When Ag2AuF (space group No. 160) is calculated with r2SCAN meta-GGA, the reflectance (450 nm) is 34 %, the reflectance (550 nm) is 45 %, the reflectance (633 nm) is 76 % and the reflectance (650 nm) is 77 %.

We ran r²SCAN+U on CaCrF6 (space group No. 148) and found that its bulk over shear modulus is 0.76, its longitudinal sound speed is 3.35 km/s, its transverse sound speed is 2.32 km/s, its mean sound speed is 2.52 km/s, its Debye temperature is 309 K and its minimum lattice thermal conductivity is 0.75 W/(m K).

When pentlandite-type Co8RhS8 is calculated with r2SCAN meta-GGA, the net magnetic moment is 0.00 μB per atom.

When Sc2AuZn (space group No. 123) is calculated with r2SCAN meta-GGA, the reflectance (450 nm) is 37 %, the reflectance (550 nm) is 44 %, the reflectance (633 nm) is 45 % and the reflectance (650 nm) is 46 %.

We ran r²SCAN+rVV10 on AuRhTe4 (space group P2/m) and found that its electrons per atom (filled shells, Te 5p) is 4.1 and its band centre from the Fermi level (filled shells, Te 5p) is -3.57 eV.

When La2MgPd4Ga3 (space group No. 115) is calculated with r2SCAN meta-GGA, the colour CIELAB (L*) is 78, the colour CIELAB (a*) is 0.00, the colour CIELAB (b*) is 9 and the colour CIELAB (C*) is 9.

We ran r2SCAN meta-GGA on Rh2HfIn (space group No. 123) and found that its electrons per atom (filled shells, In 5p) is 2.1 and its band centre from the Fermi level (filled shells, In 5p) is -4.02 eV.

When TiNiPt2 (space group I4/mmm) is calculated with r2SCAN meta-GGA, the states at the Fermi level per eV per atom of its element (Ti 3d) is 0.49, the states at the Fermi level per eV per atom of its element (Ni 3d) is 0.76 and the states at the Fermi level per eV per atom of its element (Pt 5d) is 0.28.